DFT results

* Ca2 Mg1 Ni2 (100) surface in No. 71, slab thickness = 10.3 Å: DFT-PBEsol surface formation energy 1.03 J/m^2